Compound; Symmetry; Method; Computed direct band gap [eV]
In2Al4P3As3; P3m1; HSE06; 1.730